First-principles data

## bare amorphous HfO2, methoxo(methyl)bis(methylcyclopentadienyl)hafnium adsorbed, 1.19 nm² cell, gas at 10 Pa
transition-state theory on optB88-vdW//r2SCAN+rVV10 results
remark: not checked against measurements; crowded by its periodic images; one patch of a glass that a learned potential made; the adsorbed molecule has a nearly broken bond
log10 of the equilibrium fractional coverage by the intact molecule, ignoring reactions (250 °C): 0.0